{"compound": "the reaction Ru(CH3)Cp(CO)2* → Ru(cyclo[CCHCHCHCH])(CH3)(CO)2* + H* on Ru(0001) precovered with 10.1 H per nm²", "system": "1.59 nm² cell", "method": "harmonic transition-state theory on rev-vdW-DF2", "remark": "this method missed its lab check on clean surfaces' barriers; the search may have missed a lower arrangement of the layer; may be too fast, as any rise to the separated fragments isn't counted", "log10(k1/s⁻¹), forward step, T = 200 °C": 9.7, "log10(k1/s⁻¹), forward step, T = 300 °C": 10.3, "log10(k1/s⁻¹), forward step, T = 400 °C": 10.7, "common logarithm of the reaction probability per surface collision from the gas phase at 300 °C, layer blocking not included": 0.0}
{"compound": "Cl loss from adsorbed NiCl2 to give NiCl* and Cl* on the Ni/Si termination of NiSi(111) after preadsorption of 3.5 N(CH3)2/nm²", "system": "A = 1.16 nm²", "method": "harmonic transition-state theory on optB88-vdW//rev-vdW-DF2", "remark": "the same calculation in rev-vdW-DF2 missed its lab check on clean surfaces' barriers; the layer rearranges into a higher form than its reference, and a lower one may exist; it may split as it lands", "log10(k1/s⁻¹), forward step, T = 200 °C": 7.7, "log10(k1/s⁻¹), forward step, T = 300 °C": 8.6, "log10(k1/s⁻¹), forward step, T = 400 °C": 9.1}
{"compound": "the reaction W(C6H6)2* + O* → W(C6H6)* + cyclo[CH(O)CHCHCHCHCH]* on W(110)", "method": "harmonic transition-state theory on r2SCAN+rVV10//rev-vdW-DF2", "remark": "the same calculation in rev-vdW-DF2 missed its lab check on barriers; only an estimate, as no saddle converged", "log10 k_fwd (s⁻¹ per site, unit coverages) at 200 °C": -4.0, "log10 k_fwd (s⁻¹ per site, unit coverages) at 300 °C": -1.1, "log10 k_fwd (s⁻¹ per site, unit coverages) at 400 °C": 0.9}
{"compound": "rearrangement of Hf(NH3)Cl2* into Hf(HCl)(NH2)Cl* on the Hf/N termination of HfN(100)", "method": "harmonic transition-state theory on rev-vdW-DF2", "remark": "this method missed its lab check on barriers; only an estimate, as no saddle converged", "log10(k1/s⁻¹), forward step, T = 200 °C": -2.8, "log10(k1/s⁻¹), forward step, T = 300 °C": -0.1, "log10(k1/s⁻¹), forward step, T = 400 °C": 1.9, "log10(k_−1/s⁻¹), reverse step, T = 300 °C": 12.3}
{"compound": "the reaction AlH(iPr-amd)* → AlH* + iPr-amd* on Al-terminated Ni2Al3(10-11)", "system": "iPr-amd: N,N'-diisopropylacetamidinate", "method": "harmonic transition-state theory on RPBE//rev-vdW-DF2", "log10(k1/s⁻¹), forward step, T = 200 °C": 1.0, "log10(k1/s⁻¹), forward step, T = 300 °C": 3.2, "log10(k1/s⁻¹), forward step, T = 400 °C": 4.7, "300 °C reverse rate constant per site at unit coverages, log10(k/s⁻¹)": -3.7}
{"compound": "RhH(PF3)4* → Rh(PF3)4* + H* on Rh(111) already carrying 1.9 × 10¹⁴ PF3/cm²", "system": "A = 1.57 nm²", "method": "harmonic transition-state theory on RPBE//rev-vdW-DF2", "remark": "may be too fast, as any rise to the separated fragments isn't counted; the reactant is unbound in this method, so this means little", "log10(k1/s⁻¹), forward step, T = 200 °C": 11.7, "log10(k1/s⁻¹), forward step, T = 300 °C": 11.9, "log10(k1/s⁻¹), forward step, T = 400 °C": 12.1}
{"compound": "ZnI* + * → Zn* + I* on Mo(110), with * a surface site", "method": "harmonic transition-state theory on optB88-vdW//rev-vdW-DF2", "remark": "the same calculation in rev-vdW-DF2 missed its lab check on barriers; a bond is so stretched that an adsorbate may be little more than its pieces", "log10(k1/s⁻¹), forward step, T = 200 °C": 12.2, "log10(k1/s⁻¹), forward step, T = 300 °C": 12.2, "log10(k1/s⁻¹), forward step, T = 400 °C": 12.2}
{"compound": "reaction CCC* → C2* + C* on Al-terminated D023-ZrAl3(110)", "method": "harmonic transition-state theory on optB88-vdW//rev-vdW-DF2", "remark": "the same calculation in rev-vdW-DF2 missed its lab check on barriers; the surface itself rearranges", "log10(k1/s⁻¹), forward step, T = 200 °C": -8.8, "log10(k1/s⁻¹), forward step, T = 300 °C": -5.0, "log10(k1/s⁻¹), forward step, T = 400 °C": -2.2, "300 °C reverse rate constant per site at unit coverages, log10(k/s⁻¹)": 5.9}
{"compound": "reaction Cu(P(CH3)3)(Cp)* + H* → Cu(P(CH3)3)* + CpH* on Cu(111)", "method": "harmonic transition-state theory on optB88-vdW//rev-vdW-DF2", "remark": "the same calculation in rev-vdW-DF2 missed its lab check on barriers; only an estimate, as no saddle converged", "log10 k_fwd (s⁻¹ per site, unit coverages) at 200 °C": 5.8, "log10 k_fwd (s⁻¹ per site, unit coverages) at 300 °C": 7.2, "log10 k_fwd (s⁻¹ per site, unit coverages) at 400 °C": 8.1, "300 °C reverse rate constant per site at unit coverages, log10(k/s⁻¹)": 9.6}
{"compound": "reaction Al(CH3)3* → Al(CH3)2* + CH3* on Al-terminated RuAl(100) precovered with 11.2 CO per nm²", "system": "A = 1.07 nm²", "method": "harmonic transition-state theory on r2SCAN+rVV10//rev-vdW-DF2", "remark": "the same calculation in rev-vdW-DF2 missed its lab check on clean surfaces' barriers; it may split as it lands; the surface itself rearranges; the layer rearranges into a higher form than its reference, and a lower one may exist; the path may rise further; only an estimate, as no saddle converged", "log10(k1/s⁻¹), forward step, T = 200 °C": -32.5, "log10(k1/s⁻¹), forward step, T = 300 °C": -25.4, "log10(k1/s⁻¹), forward step, T = 400 °C": -20.4}
{"compound": "reaction Ti(CH3NCH2)(N(CH3)2)2(Cp)* → Ti(N(CH3)2)2(Cp)* + CH3NCH2* on Si-terminated TiSi(210) (axes b < c < a)", "method": "harmonic transition-state theory on RPBE//rev-vdW-DF2", "remark": "the barrier may be too low, as DFT didn't follow the whole path", "log10(k1/s⁻¹), forward step, T = 200 °C": 12.0, "log10(k1/s⁻¹), forward step, T = 300 °C": 12.1, "log10(k1/s⁻¹), forward step, T = 400 °C": 12.2, "300 °C reverse rate constant per site at unit coverages, log10(k/s⁻¹)": 2.6}
{"compound": "CH2CH* → C2H2* + H* on Al/Cu-terminated η2-CuAl(001) (axes b < c < a)", "method": "harmonic transition-state theory on r2SCAN+rVV10//rev-vdW-DF2", "remark": "the same calculation in rev-vdW-DF2 missed its lab check on barriers", "log10(k1/s⁻¹), forward step, T = 200 °C": 3.4, "log10(k1/s⁻¹), forward step, T = 300 °C": 5.2, "log10(k1/s⁻¹), forward step, T = 400 °C": 6.5, "300 °C reverse rate constant per site at unit coverages, log10(k/s⁻¹)": 5.5}